{"formula": "tetragonal copper dialuminide (CuAl2)", "sg": "I4/mcm", "case": "free-standing (110) slab, 3.11 nm thick,, 29 atomic planes thick, aluminum outermost on each side, initially 1.35 Å from the aluminum plane beneath, conduction along [001] at 300 K, decomposed by atomic-sphere weights", "xc": "r²SCAN", "G_layer/G_total (ballistic, layer 25 from the top, Al) [%]": 3.0, "G_layer/G_total (ballistic, layer 26 from the top, Al) [%]": 1.4, "G_layer/G_total (ballistic, layer 27 from the top, Cu) [%]": 7.7, "G_layer/G_total (ballistic, layer 28 from the top, Al) [%]": 1.4, "G_layer/G_total (ballistic, layer 29 from the top, Al) [%]": 3.3}